At the PBEsol level, Ag2ZnGeTe4 [I-42m] shows an electronic DOS in a window of about ±0.4 eV centered on the Fermi energy of 0.219 states/eV per atom.